adsorbed N2H4 on β-Si3N4(0001) with surface densities of 6.0 nm⁻² OH and 6.0 nm⁻² NH, molecular adsorption, coverage 0.67 nm⁻²
functional: RPBE-D3//r2SCAN+rVV10
remark: not checked against measurements; the surface is metastable, as it has a lower form
ΔE_ads (negative means binding): -0.77 eV

SF6/fluorinated m-ZrO2(-111) (18.0 F nm⁻²), molecular adsorption, coverage 0.75 nm⁻²
functional: HSE06-D3//r2SCAN+rVV10
remark: not checked against measurements; the surface is metastable, as it has a lower form
ΔE_ads (negative means binding): -0.29 eV

SiH3(NiPr2) adsorbed on fluorinated wurtzite ZnO(10-10), with 11.9 F per nm², coverage 0.75 per nm², intact
functional: HSE06-D3//r2SCAN+rVV10
remark: not checked against measurements; the surface is metastable, as it has a lower form; a bond of the surface opens
ΔE_ads (negative means binding): -1.28 eV

WCl5 on a Si(100)-(2×1) slab whose dimer atoms each carry one F, molecular adsorption, coverage 0.85 nm⁻²
functional: rev-vdW-DF2//r2SCAN+rVV10
remark: not checked against measurements
ΔE_ads (negative means binding): -0.51 eV

SiCl3N(CH3)2 adsorbed on Ru/Si-terminated CsCl-type RuSi(110)
functional: rev-vdW-DF2
remark: this method missed its lab check
binding energy to the surface (negative if bound): -0.73 eV
formation energy with respect to gaseous CH4, NH3, SiH4, HCl and H2: -1.82 eV

CH3CH2OH on the (110) surface of tungsten
functional: optB88-vdW//rev-vdW-DF2
remark: the same calculation in rev-vdW-DF2 missed its lab check
binding energy to the surface (negative if bound): -1.01 eV
E_f [CH4(g)/H2O(g)/H2(g) reference]: 0.64 eV

MoO2Cl2/(2×1)-O/Mo(110) with half a monolayer of threefold-site O, molecular adsorption, coverage 0.89 nm⁻²
functional: vdW-DF2
remark: not checked against measurements; partly dissociated, with a bond stretched by over 18%
ΔE_ads (negative means binding): -1.59 eV

HBr adsorbed on amorphous HfO2 with 6.7 OH per nm², coverage 0.84 per nm², intact
functional: ωB97M-V//r2SCAN+rVV10
remark: not checked against measurements; one small patch, and a learned potential made the glass; at best metastable, as a reacted form is lower in r2SCAN+rVV10
ΔE_ads (negative means binding): -0.48 eV

NH3 adsorbed on amorphous Al2O3 with 7.2 OH per nm², coverage 0.90 per nm², intact
functional: RPA@PBEsol//r2SCAN+rVV10
remark: not checked against measurements; one small patch, and a learned potential made the glass; the surface is metastable, as it has a lower form
ΔE_ads (negative means binding): -1.11 eV

Mo(N(CH3)2)4 adsorbed on Mo/Si-terminated tetragonal MoSi2(110)
functional: rev-vdW-DF2
remark: this method missed its lab check
binding energy to the surface (negative if bound): -4.15 eV
formation energy w.r.t. Mo(s) + CH4(g) + NH3(g) + H2(g): 5.05 eV

InMe3 adsorbed on chlorinated rutile TiO2(110), with 2.6 terminal Cl and 2.6 bridging Cl per nm², molecular adsorption, coverage 0.87 nm⁻²
functional: r2SCAN+rVV10
remark: not checked against measurements; partly dissociated, with a bond stretched by over 18%; depends on the slab's thickness; at best metastable, as a reacted form is lower in r2SCAN+rVV10
ΔE_ads (negative means binding): -1.35 eV

HfCp2Me2 adsorbed on 4H-SiC(0001), with one OH on each top Si atom, molecular adsorption, coverage 1.02 nm⁻²
functional: ωB97M-V//r2SCAN+rVV10
remark: not checked against measurements; an idealized termination
ΔE_ads (negative means binding): -0.74 eV